Calculated properties

Q: What does PBEsol on HSE06 geometries give for a pair made of substitutional Zn and substitutional In (Zn(Si)–In(Si)) in diamond cubic Si in Fd-3m (charge 0, spin 1/2, about Cs symmetry, nucleus: Si with 4 Si at 2.35 to 2.36 Å, 3.79 Å from the atom with the most spin, mean of 2 alike) (remark: the cell is far too small for this state; the isotropic part lacks core polarization)?
A: The isotropic ²⁹Si hyperfine parameter A_iso is -3.75 MHz and the silicon-29 dipolar hyperfine coupling constant (A∥ − A_iso)/2 is -2.50 MHz.